RhNiP (P-62m) by HSE -> electronic DOS in a window of about ±0.2 eV centered on the Fermi energy 0.289 states/eV per atom
A15 Cr3Ir, Ti substituting for Ir (TiIr), 1 in 8 by r²SCAN+rVV10+SOC -> ΔE_sub 0.43 eV
In2Al4P5As (P3m1), Sn substituting for In (site 1 of 2), 12.5% Sn by r²SCAN (remark: doubtful: the moment doesn't fit the electron count, so bands are partly filled on this k-mesh) -> theoretical widest gap in the density of states around EF 0.977 eV, theoretical HOMO-LUMO gap 0.000 eV
Rh2NiGe (Fm-3m), neutral Ni vacancy, 32-atom cell by PBEsol+DMFT -> largest screened d-shell local moment in the paramagnetic phase 0.604 Bohr magnetons, maximum equal-time d-shell moment 1.196 Bohr magnetons
BaPdAg2Ga4 (R-3m), (10-10) face, 5.1 Å film by GGA-PBEsol -> vacuum work function 3.72 eV
Ta2Mo2SSe6I (Cm), middle pair by MS0 (remark: doubtful: it includes the strain energy of another functional's geometry) -> E_int of the pair (< 0 for attraction) 0.174 eV
La2VPt3Si4 (P-4m2) by r²SCAN+rVV10 -> electronic DOS in a window of about ±0.4 eV centered on the Fermi energy 0.468 states/eV per atom, degree of spin polarisation around EF 7.08 %, largest on-site spin moment 2.063 Bohr magnetons
Au3In2Sn, (010) film, about 8 Å thick (on the ordered crystal's own axes), with Sb for the outermost In by GGA-PBEsol (remark: doubtful) -> electronic DOS in a window of about ±0.2 eV centered on the Fermi energy 0.430 states/eV per atom
chalcopyrite ZnSiAs2, Te substituting for As (TeAs), 25% Te by r²SCAN+SOC -> theoretical HOMO-LUMO gap 0.000 eV
HfO2 (Pmn21), (100) face, 8.5 Å film by HSE -> theoretical E_gap 4.46 eV; vs lab value: bulk HfO2 (amorphous): band gap 5.7 eV (electron energy loss spectroscopy)
HgC4N2H4Br2 (C2/m), neutral Br vacancy defect (VBr), 26-atom cell by rVV10 -> M_tot per cell 0.928 Bohr magnetons, largest on-site spin moment 0.242 Bohr magnetons
Rb5Cl4I (C2/m), (100) surface, 13.7 Å film by HSE12 -> theoretical direct band gap 4.357 eV